Calculated properties

DFT (r2SCAN) gives the recoil ejection of Si from the surface of p(2×2)-reconstructed Si(100) slab (initially adsorbate-free, tilted dimers) with Cl added at a surface density of 10.2 nm⁻² (kick along the outward normal to the Si atom and not to its ligands, which has 1 Si-Si and 3 Si-Cl bonds to the surface or its ligands and lies 1.03 Å below the highest atom, 1.18 nm² cell at 0 K) (remark: Bader's method divides the host's own bonds unreliably) a pre-recoil Bader charge QB of the Si that receives the kick of 2.09 e and a mean partial charge from Bader analysis on the silicon attached to it before momentum transfer of 0.17 e.